Simulation summary

compound & space group & system & functional & result \\
\hline
WGeSi & P4/mmm & - & r2SCAN meta-GGA & N(E) within ~0.2 eV of E_F 0.134 states/eV per atom; unscreened plasma energy averaged over polarisation directions 2.680 eV; intraband plasma frequency ω_p (E ∥ ab) 2.509 eV; Drude ħω_p (c-axis component) 2.993 eV; direction-averaged ρλ 48.70 10⁻¹⁶ Ω m²; product of resistivity and electron mean free path in the ab plane 53.80 10⁻¹⁶ Ω m² \\
Ga3SbNAs3 & No. 38 & in the Ga3AlNAs3 lattice & BEEF-vdW & N(E) within ~0.2 eV of E_F 0.313 states/eV per atom \\
NbSiP & No. 129 & - & OFR2 & N(E) within ~0.2 eV of E_F 0.230 states/eV per atom \\
Al3Ni2Pt & No. 123 & - & HSE06 hybrid DFT & N(E) within ~0.2 eV of E_F 0.296 states/eV per atom \\
orthorhombic ruthenium diboride & - & (100) plane strained biaxially by +1%, remaining dimensions unchanged & HSE06 hybrid DFT & N(E) within ~0.2 eV of E_F 0.119 states/eV per atom; energy relative to the unstrained structure 4.460 meV atom⁻¹; avg. in-plane stress (+ = tension) 7.868 GPa \\
IrPt4 & I4/m & +2% uniaxial strain along [110], other dimensions held & MS-PBEl & N(E) within ~0.2 eV of E_F 1.492 states/eV per atom; energy relative to the unstrained structure 7.704 meV atom⁻¹; uniaxial stress σ (positive in tension) 7.940 GPa \\
BiTeSe & No. 12 & in the SbTeSe lattice & r2SCAN meta-GGA & N(E) within ~0.2 eV of E_F 0.381 states/eV per atom \\
Zr3Te5Se & No. 146 & in the Pt3Te5Se lattice & HSE06+D3(BJ) & N(E) within ~0.2 eV of E_F 0.309 states/eV per atom \\
V4CN & No. 164 & - & HSE06 hybrid DFT & N(E) within ~0.2 eV of E_F 0.430 states/eV per atom \\
MnCo & No. 221 & - & LAK & N(E) within ~0.2 eV of E_F 1.214 states/eV per atom; average v_F 2.301 10⁵ m/s; spin polarisation in the vicinity of the Fermi level -80.32 %; max. atomic spin moment m_s 3.478 Bohr magnetons \\
Zr2CTe & No. 194 & in the Zr2BTe lattice & HSE06 hybrid DFT & N(E) within ~0.2 eV of E_F 0.199 states/eV per atom \\
In4N2AsSb & Pmm2 & - & DFT-LDA & N(E) within ~0.2 eV of E_F 0.221 states/eV per atom \\